First-principles data

At the MS0 level, the (100) facet of orthorhombic In3 Mg2 Y1 (space group Cmmm) (film thickness 6.8 Å) (remark: doubtful) shows a density of states within about 0.2 eV of the Fermi level of 0.584 states/eV per atom.
According to LDA, tetragonal F6 In2 Mo1 Na1 (space group P4/mmm) has a net magnetic moment of 0.30 μB/atom.
According to MS0, the (110) surface of Au8Ag (space group I4/mmm) (6.1 Å film) has a calculated band gap of 0.00 eV.
According to GGA-PBEsol, cubic Ba6 O8 Zr1 (space group Fm-3m) (remark: doubtful: two programs disagree under PBEsol) has a formation energy of -2.87 eV/atom.
At the HISS level, Co3Pd3HfGe4 (space group Pm) shows a volume of 14.0 Å³/atom.
According to rev-vdW-DF2, the (101) surface of La2Pd2Ge (space group P4/mbm) (10.6 Å film) (remark: doubtful: it includes the strain energy of another functional's geometry) has a surface energy of 1.17 J/m2.
According to HSE06, the (010) surface of CsKC2 (space group Pnma) (14.6 Å film) has an electron affinity of 0.70 eV.
According to PET-OMat-S (machine-learned potential), MnPtCu2 (space group I4/mmm) has a lowest optical phonon at the zone centre (negative if imaginary) of 137.9 cm⁻¹.
According to GGA-PBEsol, the (110) surface of Co4PtAl5 (space group P4/mmm) (7.9 Å film) has a work function of 4.95 eV.
According to MACE-MPA-0 (machine-learned potential), K_Ba (14-fold site) in orthorhombic Ba5 P4 (space group Cmce) (1 out of 20) has a substitution energy of 0.75 eV.
According to MS1, rhombohedral Gd1 O2 Rb1 (space group R-3m) has a net magnetic moment of 1.75 μB/atom.
According to HSE06, monoclinic C1 Mn6 N1 Sn2 (space group C2/m) (remark: doubtful: it relaxed to a cell whose proportions differ from the given one's by over 8%) has a formation energy of -0.01 eV/atom.
At the PET-MAD-S 1.6 (machine-learned potential) level, the (100) facet of tetragonal Cd2 Ge1 P4 Sn1 (space group I-4) (film thickness 8.7 Å) shows a surface energy of 0.83 J/m2.
At the r2SCAN+D3(BJ)-ATM level, Ti_Bi (next to 3 Bi) in trigonal Bi3 S1 Te2 (space group P-3m1) (1 out of 18) (remark: doubtful) shows a net spin moment of the cell of 0.335 μB and a largest spin moment on one atom of 0.039 μB.
At the r2SCAN+SOC level, neutral V_Ca (site 1 of 3) in tetragonal Ca3 Y1 (space group P4/nmm) (supercell of 32 atoms) shows a density of states within about 0.4 eV of the Fermi level of 1.219 states/eV per atom.
At the PBEsol+SOC level, monoclinic Ba1 Co1 O8 S1 Se1 (space group Cm) shows a net magnetic moment of 0.25 μB/atom.